Ba2ZnSbO6 (No. 166) | r2SCAN shifted to the HSE06 gap | ordinary refractive index at 589 nm: 1.90 | refractive index n in the crystallographic c direction at λ = 589 nm: 1.51